DFT results

Ti2Co7 (space group Fmmm) by DFT (LDA) -> N(E) within ~0.2 eV of EF 1.516 states/eV per atom, spin polarisation in the vicinity of the Fermi level -54.85 %, maximum spin magnetic moment on a single atom 1.191 μ_B